Computed values

LaYTa2O8 [C2, monoclinic] was studied in SevenNet-0 (machine-learned potential) (remark: without LO-TO splitting), where its highest phonon wavenumber at q = 0 (without LO–TO splitting) equals 776 1/cm.